DFT results

## carbon substituting for silicon at the Σ3 (112)[1-10] symmetric tilt grain boundary in fluorite CoSi<sub>2</sub>, one solute atom per 1.04 nm²
r²SCAN results
remark: not checked against measurements
segregation energy from a substitutional site in bulk CoSi2 (negative if bound) (most stable site): -0.88 eV